With r²SCAN, we obtain for a Ga atom (bonded to 4 O; 3.25 Å from the defect) at interstitial H (charge -1; as H on metal; nearest metals In at 1.8 Å, Ga at 2.7 Å, Zn at 2.9 Å, Ga at 2.9 Å and In at 2.9 Å) in amorphous InGaZnO4 generated with a cooling rate of 3 K/ps (remark: such values missed their lab check; a learned potential made the glass; usually not the lowest form at this charge; includes a lasting rearrangement of the glass) a quadrupole coupling C_Q of ⁷¹Ga of 27.6 MHz and a field-gradient asymmetry η of 0.23.